Calculated properties

At the r2SCAN+rVV10 level, the reaction Mo(CO)6 → Mo(CO)5* + CO on dimerized Si(100)-(2×1) surface saturated with one H atom per dimer atom (surface cell area 1.18 nm²) shows a Mo–C separation at the saddle point for the bond that breaks of 3.03 Å, a lower bound on the imaginary frequency of the transition state of 97 cm-1 and a zero-point vibrational energy (ZPVE) correction to the transition-state energy vs separated reactants of -0.04 eV.

According to r2SCAN+rVV10, the reaction Mo(CO)6 → Mo(CO)5* + CO* on bare Mo(110) slab (surface cell area 1.12 nm²) has a Mo–C separation at the saddle point for the bond that breaks of 2.70 Å, a lower bound on the imaginary frequency of the transition state of 92 cm-1 and a zero-point vibrational energy (ZPVE) correction to the transition-state energy vs separated reactants of -0.12 eV.